shorted metal-ferroelectric-metal structure of Pca2_1 HfO2(001) with C-terminated TiC(111) as top and bottom electrodes, 8 cation planes thick, rock-salt TiC strained to fit the film, single domain, polarization counted from cubic fluorite by r2SCAN+rVV10 (remark: not checked against measurements) → principal strain ε_min of the electrode constrained to the film lattice (negative if compressive) -1.5 %, maximum in-plane principal strain applied to the electrode to match the film (positive for tension) -1.3 %
α-GaN, lithium substitutional on gallium complexed with the fluorine interstitial (Li_Ga–F_i), N↑ − N↓ equivalent to 0 μB at q = +1 and 1 μB at q = 0 by r2SCAN (remark: the same atoms are lower as another defect; the spin is unsure; may be a broken-symmetry spin state; the carrier changes its orbital on the way; one charge would lose its carrier to a band; from an extrapolated curve; such barriers missed their lab check, and real ones can be far lower) → classical hole capture barrier at charge 0 from the configuration coordinate diagram 0.16 eV, Marcus hole-capture barrier, q = 0 0.14 eV
MoN (Pnma, No. 62), Pt_i diffusion, b < c < a by optB86b-vdW on r2SCAN geometries (remark: not checked against measurements; the perfect host can distort, which makes this less sure) → migration energy along [010] 2.95 eV, migration energy in the (100) plane 3.28 eV, E_m (3D), upper bound 3.68 eV, transition-state solution energy of Pt, highest saddle, vs. elemental bulk Pt 10.68 eV, ΔE (true interstitial − most stable form, on a host atom's site) 1.56 eV, interstitial migration energy E_m along a path that never takes a substitutional site 2.15 eV
hydroxylated α-Al2O3(0001) with a bridging OH density of 15.3 nm⁻², band of the O-H stretch of hydrogen-bonded OH bonded to three Al (one mode per cell) at the reacting site after the step O-SiMe3* + Al2Me6 → O-Al2Me5* + SiMe4 (earlier: SiMe3(NMe2) binds at O-H and loses NMe2 as HNMe2), lateral cell size 1.4 nm² by rev-vdW-DF2 (remark: the product may have lower forms) → average bond length for the stretching mode 1.010 Å